Formula, Symmetry, Case, Functional, Work function [eV]
Ti5Ru6Al, #71, (011)-oriented surface, r²SCAN, 3.91
Mn3Pd5Sn2, #166, (01-18)-oriented surface, r²SCAN, 4.08
Nb3GaSi, Cmmm, (221) surface, r²SCAN, 4.48
Y2Pd4Zn3, Cmce, (100) surface, r²SCAN, 4.04
La5Pb3C, #193, (11-20)-oriented surface, r²SCAN, 3.73
Ca5Au4, #14, (102)-oriented surface, r²SCAN, 2.91
ScHf5N4, #12, (11-2)-oriented surface, LDA, 3.44
Nb2Mo3Ga3, #193, (10-11)-oriented surface, r²SCAN, 4.19
Mg8Sn, #139, (301)-oriented surface, r²SCAN, 3.81
Sr2Ir, #164, (0001)-oriented surface, r2SCAN+rVV10, 2.26
ThGe, Fm-3m, (100) surface, r2SCAN+rVV10, 3.96
Ti8CN2, #12, (010)-oriented surface, r²SCAN, 3.20
PrFe2GeC, #63, (110)-oriented surface, r²SCAN, 2.80
CaNiIn2, #63, "(130)-oriented surface, treated as non-magnetic", r²SCAN, 3.67
BaPt5, #191, (10-10)-oriented surface, r²SCAN, 3.00
Pd5B, #14, (11-2)-oriented surface, RPBE, 4.60